InGa3Al2P6 (C222), Pb substituting for Al, 1 in 4 / HSE / theoretical maximum gap around the Fermi energy: 0.931 eV / theoretical energy gap between occupied and unoccupied states: 0.000 eV
Ti3Ir2CoIn2Al (Amm2) / MACE-MPA-0 (machine-learned potential) / Debye characteristic temperature from elastic data: 318.0 K